First-principles data

ordered Hf₁.₅Ti₀.₅IrAl₈ [I4mm, tetragonal] was studied in TM (remark: doubtful: it includes the strain energy of another functional's geometry), where its enthalpy of formation equals -0.5 eV per atom.
The (101) surface of Ti3MoRu2 [P4/mmm] (11.6 Å film) was studied in DFT-LDA, where its electronic density of states near the Fermi level (within about 0.2 eV) equals 0.702 states/eV per atom.
A neutral C vacancy defect (site 1 of 2) in ordered Hf₀.₅Ti₃.₅CN [Pmm2, orthorhombic] (36-atom supercell, elemental reference states) was studied in r²SCAN+SOC (remark: doubtful: it includes the strain energy of another functional's geometry), where its E_form equals 2.9 eV.
A 2D sheet of WMo₂Se₆ [Cm, monoclinic] (thickness of 2 layers) was studied in r²SCAN+D3(BJ) (remark: doubtful), where its electron affinity (EA) equals 3.9 eV.
A (100) slab of MnCo₄Ni₈ [C2/m, monoclinic] (film 3.9 angstroms in thickness) was studied in GGA-PBEsol, where its work function equals 4.6 eV.
Within r2SCAN meta-GGA, a (010) slab of KTlCdSnTe₄ [I222, orthorhombic] (film 16.8 angstroms in thickness) is found to have a calculated band-gap energy of 1.5 eV.
Within DD-r²SCANH, pyrochlore indium disilicate is found to have a calculated largest gap near EF of 5.029 eV and a calculated electronic gap between occupied and empty levels of 5.029 eV.
Within GGA-PBEsol, the (110) surface of Heusler Co2MnGa [Fm-3m] (4.0 Å film) is found to have an average nearest-neighbor distance ⟨dNN⟩ of 2.380 angstrom, a slab thickness between the outermost nuclei of 2.435 angstrom and a minimum interatomic distance of 2.358 angstrom.